DFT results

r²SCAN+SOC gives a Zn-for-Cu substitution (10-fold site) in monoclinic Ir2Cu3Al5 (space group #12) (substitution level 1/12) (remark: doubtful: it includes the strain energy of another functional's geometry) a substitution energy of 0.10 eV. DFT (PBEsol) predicts that a Se-for-S substitution (site 1 of 8) in monoclinic BeCdZn2S4 (space group #8) (substitution level 1/16) has a substitution energy of 0.42 eV. hybrid DFT (HSE06) predicts that As substituting for Al in Al2O3 (space group Pbcn) (1 in 16) has a substitution energy of 7.08 eV. N12 predicts that a Hg-for-Al substitution in tetragonal MgZnGaAl2 (space group #107) (substitution level 1/10) has a substitution energy of 0.50 eV.